Simulation summary

## triclinic Co2 O8 P2 Sr1(001) surface (#2), terminated by Co over O, from the bulk band edges
r2SCAN+U results
ionization potential: 6.32 eV

## orthorhombic Al1 Ge1 O5 Y1 (#55), neutral vacant germanium site, μ_Ge at the Ge-rich limit
DFT-r2SCAN results
formation energy: 10.17 eV

## polar orthorhombic hafnium oxide, iron diffusing interstitially, +3 charge state, unpaired electrons: 1
RPA+ on HSE06's orbitals results
remark: If the spin changes on the way, to 5 unpaired electrons, the barrier in r2SCAN could be as low as 2.20 eV; If the spin changes on the way, to 5 unpaired electrons, the barrier in HSE06 could be as low as 2.04 eV; If the spin changes on the way, to 3 unpaired electrons, the barrier in r2SCAN in the smaller cell could be as low as 2.30 eV; this method missed its lab check
migration barrier (along [0 0 1]): 3.38 eV

## orthorhombic As1 P1 Si1 Zn1 (#24), vacant phosphorus site
r2SCAN with HSE06 band edges results
unpaired electrons (charge +1): 0.00
unpaired electrons (charge 0): 1
unpaired electrons (charge -1): 0.00

## β-silicon nitride, germanium–magnesium complex (Ge_Si–Mg_Si)
DFT-r2SCAN results
binding energy (positive if they attract) (Ge_Si(0) + Mg_Si(-1) → Ge_Si–Mg_Si(-1)): -0.02 eV

## orthorhombic CuC2N3 (copper(I) dicyanamide) (#63), magnesium-on-copper substitution
DFT-HSE06 results
transition level above valence band (+1/0): 3.22 eV
transition level below conduction band (+1/0): 0.18 eV

## Li2AgSb (F-43m), (331) surface, ending in half a plane of Li over Li and Sb, from the bulk band edges
DFT-HSE06 results
ionization potential: 3.42 eV

## hexagonal CrN2 (chromium dinitride) (#194), (10-10) surface plane, terminated by Cr over 4 N, from the bulk band edges
DFT-HSE06 results
ionization potential: 4.24 eV